Formula, System, Theory, Mean length of its Cl-Hf bonds to the surface (before the kick) [Å], pre-recoil Bader charge Q_B of the Cl that receives the kick [e], Average QTAIM charge of the Hf atoms directly bonded to it before the impulse [e]
"hydroxylated monoclinic HfO2(-111), with 2.3 terminal OH and 2.3 bridging OH per nm², then modified (OH replaced by Cl: 3.1 per nm²)", "recoil ejection of Cl from the surface, PKA: Cl with 2 Cl–Hf bonds to the surface, depth from topmost atom: 0.28 Å, direction: outward normal, cell: 1.31 nm², temperature: 0 K", r2SCAN, 2.59, -0.68, 2.60